Calculated properties

Crystal  Space group  Method  Remark  Bulk over shear modulus  Longitudinal sound speed [km/s]  Transverse sound speed [km/s]  Mean sound speed [km/s]  Debye temperature [K]  Minimum lattice thermal conductivity [W/(m K)]
LaCu2In3  P6/mmm  r²SCAN  metallic, and in good metals electrons carry most of the heat  1.91  4.09  2.27  2.53  271  0.62
Sr2Ge2S5  P21/c  r²SCAN  -  1.73  4.22  2.41  2.68  276  0.60